DFT results

Within optB88-vdW//rev-vdW-DF2, an acac adlayer on Co/Si-terminated CoSi(100) (1.56 nm² cell, acac: acetylacetonate) (remark: not checked against measurements) is found to have a Ē_f per adsorbate (θ = 0.6 nm⁻², zero of energy: CH4(g), H2O(g), H2(g)) of 3.48 eV, a Ē_f per adsorbate (θ = 1.3 nm⁻², zero of energy: CH4(g), H2O(g), H2(g)) of 3.42 eV, a Ē_f per adsorbate (θ = 1.9 nm⁻², zero of energy: CH4(g), H2O(g), H2(g)) of 3.53 eV, a Ē_f per adsorbate (θ = 2.6 nm⁻², zero of energy: CH4(g), H2O(g), H2(g)) of 3.65 eV, a Ē_f per adsorbate (θ = 3.2 nm⁻², zero of energy: CH4(g), H2O(g), H2(g)) of 3.79 eV and a Ē_f per adsorbate (θ = 3.8 nm⁻², zero of energy: CH4(g), H2O(g), H2(g)) of 4.24 eV.

Within LDA, monoclinic Hf0.5Zr0.5O2, space group P21/c, with La on 12.5% and W on 6.25% of cation sites (σ = 0, single SQS configuration, Hf13Zr13La4W2O64) (remark: not checked against measurements; the monoclinic phase is strongly distorted) is found to have a one third of the trace of the optical dielectric tensor of 5.22.

Within RPBE//rev-vdW-DF2, the reaction C2* → 2 C* on Si-terminated HfSi(210) (axes b < c < a) (remark: not checked against measurements; the surface itself rearranges) is found to have a reaction energy relative to isolated adsorbed species, without coadsorbate interactions of 1.58 eV.

Within r2SCAN + Boltzmann transport with a constant relaxation time, Pt3In7 in Im-3m (r2SCAN-optimized geometry) (remark: this method missed its lab check on Hall coefficients for a constant mean free path; the mean Hall coefficient's sign depends on the scattering that is assumed) is found to have an ordinary low-field Hall coefficient R_H at 295 K (negative for electrons) of -1.15 ×10⁻¹⁰ m³/C.

The band of the Ge-H stretch of GeH bonded to three Si (2 modes per cell) at the reacting site before the step H* + H* → H2(g) (at neighbouring atoms of two dimers in one row (Ge-H and Ge-H)) on 2×1 Si(001) surface (clean except at the reaction site) (2.4 nm² per periodic cell) was studied in r2SCAN+rVV10, where its ⟨d⟩ of the stretching bonds equals 1.538 Å and its interatomic force constant along the bond axis, from the Cartesian Hessian equals 15.2 eV/Å².

Within r2SCAN on HSE06 geometries, a Fe dopant on a Hf site in m-hafnium oxide (charge +1, spin 5/2, about C1 symmetry, nucleus: O with 1 Fe at 1.87 Å and 2 Hf at 2.09 to 2.10 Å, 1.87 Å from the atom with the most spin) is found to have a ¹⁷O C_Q of -4.72 MHz and a site spin magnetisation (Voronoi-cell integration) of 0.049 electrons.

Within r2SCAN, V_O–2H complex near the interface of a-HfO2 on a-InGa3Zn2O8 (5.8 Å into the a-HfO2 from interface 1) (remark: one site in one model; a metastable level in HSE06; the passivant doesn't stay bonded at the defect; the same calculation in HSE06 missed its lab check) is found to have an ε(+3/+2) − E_VBM, a-InGa3Zn2O8 of 0.63 eV.

Within r2SCAN with HSE06 band edges, Ti on B's site in BN in F-43m (remark: this method missed its lab check on levels) is found to have a ZPL for capture of a valence-band hole (initial charge state 0) of 3.65 eV, a reorganization energy for hole capture by the q = 0 defect of 0.51 eV, an avg. phonon energy (h⁺ capture at q = 0) of 127 meV, a lower-bound estimate of the Huang–Rhys parameter S for hole trapping in charge state 0 of 4.0, a classical energy barrier for hole capture by multiphonon emission at charge 0 of 4.87 eV and a photoluminescence linewidth at 300 K for recombination of a valence-band hole with the defect in charge state 0 of 0.60 eV.

Within r2SCAN+rVV10, a free-standing (112) film of 8 cation layers cut from tetragonal (P42/nmc) ZrO2 (indexed on a 3.6 × 3.6 × 5.2 Å cell, with 1 × (3 O replaced by 2 N) on each face per 37 Å² cell) (remark: not checked against measurements; it may have no barrier to the lower form; only metastable) is found to have a mean bond length of N bound to 4 cations (inside the film) of 2.15 Å and a mean Bader charge of N bound to 4 cations (inside the film) of -1.65 e.

an isolated neutral Tc–Ta atom pair (classical trajectories on the repulsive branch of the lowest potential curve found, at the stated c.m. energy) was studied in scalar-relativistic ωB97M-V (remark: not checked against measurements), where its elastic momentum-transfer cross section Q_m at 100 eV equals 4.59 Å², its elastic momentum-transfer cross section Q_m at 300 eV equals 3.16 Å², its elastic momentum-transfer cross section Q_m at 1000 eV equals 1.90 Å² and its elastic momentum-transfer cross section Q_m at 3000 eV equals 1.07 Å².

The reaction HfCl4 → HfCl3* + Cl* at a full inhibitor layer of bis(dimethylamino)dimethylsilane (bound by SiMe2(NMe2)2 + H* → SiC4H12N* + C2H7N; 1.9 per nm²), less one molecule per cell, on disordered RuO2 layer on Ru(0001), with 3.8 OH per nm² (a model of ruthenium's native oxide) (1.57 nm² cell, gas at 10 Pa) was studied in transition-state theory on rev-vdW-DF2//r2SCAN+rVV10 (remark: not checked against measurements; its electronic state is in doubt; one patch of a glass that a learned potential made; with estimated vibrations), where its log10 of the site-normalized net reaction rate in s⁻¹ at 150 °C, with competing channels neglected equals 4.2, its log10 of the site-normalized net reaction rate in s⁻¹ at 250 °C, with competing channels neglected equals 4.1 and its log10 of the site-normalized net reaction rate in s⁻¹ at 350 °C, with competing channels neglected equals 4.1.

subsurface interstitial C under the Si-terminated NiSi2(111) surface (2.0 C atoms/nm², most stable site 2.58 to 5.16 Å deep) was studied in r2SCAN+rVV10 on rescaled rev-vdW-DF2 geometries (remark: the same calculation in rev-vdW-DF2 missed its lab check on pure metals; a whole plane shifted sideways, so it may depend on the slab's size), where its C absorption energy relative to CH4(g) − 2 H2(g) (negative if exothermic) equals 4.91 eV and its relative energy vs. surface C equals 1.28 eV.

Within r2SCAN-D4//ωB97X-D3(BJ), the gas-phase dissociative electron attachment e⁻ + Al(acac) → Al + acac⁻ (acac: acetylacetonato) (remark: not checked against measurements) is found to have a thermodynamic energy threshold E_thr at 0 K of 2.37 eV.

Within r2SCAN, an O atom (bonded to 1 In, 1 Ga and 1 Zn; 1.77 Å from the defect) at an O vacancy (charge +2; the missing O was bonded to 2 Ga and 1 Zn; nearest metals Zn at 2.1 Å, Ga at 2.3 Å, Ga at 2.8 Å, Zn at 3.1 Å and In at 3.1 Å) in non-crystalline In–Ga–Zn oxide with [In]:[Ga]:[Zn] = 2:1:2 (remark: not checked against measurements; a learned potential made the glass; without the cell's charged background, about 0.2 eV higher per unit of positive charge; with the core hole its sign may differ) is found to have an O 1s XPS binding energy shift (initial-state approximation) referenced to the mean of all O sites in the defect-free film of 0.00 eV and an initial-state O 1s core-level binding energy shift relative to the same atom in the defect-free structure of 0.04 eV.

A Mn dopant on a Ga site in IGZO in P2/m (ordered cations, spin moment of 3 μB in the +1 charge state and 4 μB in the 0 charge state) was studied in HSE06 (remark: such energies were too low in their lab check), where its photon energy of vertical emission on electron capture at charge +1, if radiative equals 0.61 eV and its vertical optical transition energy for hole ionization at q = +1 equals 2.41 eV.

Within B2GP-PLYP-D3(BJ)//ωB97X-D3(BJ), the gas-phase dissociative ionization e⁻ + CuCl(OH2) → Cu(OH2)⁺ + Cl + 2 e⁻ (remark: not checked against measurements) is found to have a thermodynamic energy threshold E_thr at 0 K of 10.92 eV.